Computed values

r2SCAN+rVV10 predicts that a surface Ni atom (bonded to 4 Si, and to C of the adsorbate; level with the adsorbate-free surface's top heavy atom) beside reacted EtCOOH (split into C3H5O (on Ni and Si) and OH (on Si)) on clean NiSi(010) (Pnma setting, b the shortest axis) (coverage = 0.89/nm2) (remark: the thin slab distorts; the surface is metastable, as it has a lower form; other products may be lower) has a shortest bond length Ni-Si of 2.24 Å, a longest bond length Ni-Si of 2.29 Å and a bond length Ni-C (to the adsorbate) of 2.15 Å.